Computed values

CH₂CN* → CHCN* + H* on Co/Si-terminated CoSi₂(110); r2SCAN+rVV10//rev-vdW-DF2 (remark: not checked against measurements); reaction energy relative to isolated adsorbed species, without coadsorbate interactions -0.17 eV
H-covered GaP(001), 2×2 reconstructed, reaction Mg(C5H5)2(g) + H* → MgC5H5* + C5H6(g) (exchange with a surface group; the molecule's C atom bonds to the surface group's H atom, and the rest of the molecule stays on the surface) at a surface P atom, one H on each dimer, 1.18 nm² cell; rev-vdW-DF2//r2SCAN+rVV10 (remark: not checked against measurements); energy of the separated products relative to the separated reactants 0.10 eV; E(adsorbed products) − E(separated reactants), before desorption -0.12 eV; E_des (product) 0.22 eV
SiH₂F₂* → SiHF₂* + H* step on ZrSi₂(021) with Si termination and axes c < a < b; rev-vdW-DF2 (remark: not checked against measurements); reaction energy relative to isolated adsorbed species, without coadsorbate interactions -1.12 eV
reaction N2H4* → 2 NH2* on Ru(10-15) precovered with 1.2 chd per nm², 1.69 nm² cell, chd: 1,3-cyclohexadiene; RPBE//rev-vdW-DF2 (remark: not checked against measurements); reaction energy relative to isolated adsorbed species, without coadsorbate interactions -2.45 eV
non-crystalline Si₂N₂O, reaction Si-O + H2S → Si-SH + H-O of one molecule with one Si-O bond, at one 1.61 Å bond picked as typical, with the attacked Si bonded to 1 O and 3 N, and the leaving O to 2 Si at an angle of 163° to the bond; r2SCAN+rVV10 (remark: this method missed its lab check on reaction energies; a learned potential made the glass; other bonds change too); energy change on reaction, starting from the free gas and the gas-free glass (negative when favoured) 2.81 eV
dissociation of adsorbed Si₂H₆ into 2 adsorbed SiH₃ on the Si-terminated TaSi₂(101̄2) surface precovered with 9.2 Cl per nm², 1.53 nm² cell; rev-vdW-DF2 (remark: not checked against measurements; the surface itself rearranges; the layer rearranges into a lower form than its reference; it may split as it lands; the layer rearranges into a higher form than its reference, and a lower one may exist; the layer has a lower arrangement that the search missed; may include a further rebuilding of the surface; the layer is metastable); reaction energy relative to isolated adsorbed species, without coadsorbate interactions 1.25 eV
the reaction Si2H6* → SiH3SiH2* + H* on Ni/Si-terminated NiSi(111) precovered with 8.6 CO per nm², 1.16 nm² cell; optB88-vdW//rev-vdW-DF2 (remark: not checked against measurements; the surface itself rearranges; the layer rearranges into a higher form than its reference, and a lower one may exist); reaction energy relative to isolated adsorbed species, without coadsorbate interactions 0.13 eV
surface reaction in which Rh(cod)(Cp)* splits into Rh(cyclo[CCHCHCHCH])(cod)* and H* on a Rh(100) slab, cod: 1,5-cyclooctadiene; RPBE//rev-vdW-DF2 (remark: this method puts whole depositions too far uphill; an adsorbate's ring lies on the surface, and has nearly left its metal); reaction energy relative to isolated adsorbed species, without coadsorbate interactions -1.06 eV
hydroxylated anatase TiO₂(001) with 4.7×10¹⁴ cm⁻² terminal OH groups, reaction O-H* + Zr(NMe2)4 → O-Zr(NMe2)3* + HNMe2 (first ligand exchange), 1.28 nm² cell; rev-vdW-DF2//r2SCAN+rVV10 (remark: not checked against measurements; other bonds change too); energy of the separated products relative to the separated reactants -2.47 eV; E(adsorbed products) − E(separated reactants), before desorption -3.38 eV; E_des (product) 0.91 eV
amorphous SiO₂ (OH/Si = 1/6, modeled as Si₃₆O₇₅H₆), reaction Si-OH + H2S → Si-SH + H2O of one molecule with one Si-OH bond, mean over 3 typical bonds; r2SCAN+rVV10 (remark: this method missed its lab check on reaction energies; the glass is a bond-switching model); overall reaction energy from the separated molecule and glass to the reacted glass and gaseous by-product (negative if exothermic) 0.72 eV
reaction AlH2(EtCp)* → AlH2* + (EtCp)* on Al/Ru-terminated RuAl(110); r2SCAN+rVV10//rev-vdW-DF2 (remark: this method puts whole depositions too far uphill; an adsorbate's ring lies on the surface, and has nearly left its metal; the slab's lower magnetic state isn't used); reaction energy relative to isolated adsorbed species, without coadsorbate interactions 0.04 eV
decomposition of *Ir(CH₂CHCH₂)₃ to *Ir(CH₂CHCH₂)₂ and *CH₂CHCH₂ on CH₃C-modified Ir(111) (CH₃C coverage 3.7 nm⁻²), 1.61 nm² cell; rev-vdW-DF2 (remark: this method puts whole depositions too far uphill); reaction energy relative to isolated adsorbed species, without coadsorbate interactions -2.66 eV
dissociation of adsorbed CHCN into adsorbed CH and CN on Al/Cu-terminated η2-CuAl(001) (axis setting b < c < a); rev-vdW-DF2 (remark: not checked against measurements); reaction energy relative to isolated adsorbed species, without coadsorbate interactions 0.65 eV
(2×1)-reconstructed diamond(100), dimer atoms each terminated by one H, etch step (*C)2(*CH)CH + NF2(g) → (*C)2(*CH)C• + NHF2(g) (NF2• taking H), 1.01 nm² cell; RPBE//r2SCAN+rVV10 (remark: not checked against measurements; the product is barely a minimum); reaction energy ΔEr (free reactants to adsorbed products, desorption excluded) 1.15 eV; energy required to desorb the volatile reaction product 0.11 eV
amorphous WO3, reaction W-O + H2O → W-OH + H-O of one molecule with one W-O bond, lowest found in a search over such bonds; r2SCAN on r2SCAN+rVV10 geometries (remark: the same calculation in r2SCAN+rVV10 missed its lab check on reaction energies; a learned potential made the glass; its cells are open ones, with large voids; the search is unsure in glasses with a metal); energy change on reaction, starting from the free gas and the gas-free glass (negative when favoured) -1.14 eV
decomposition of surface-bound CH₃OH to surface-bound CH₂OH and H on Mo(321) with 3.0 coadsorbed (CH₃)₃CN per nm², 1.67 nm² cell; optB88-vdW//rev-vdW-DF2 (remark: not checked against measurements; the layer has a lower arrangement that the search missed; the search may have missed a lower arrangement of the layer); reaction energy relative to isolated adsorbed species, without coadsorbate interactions -0.70 eV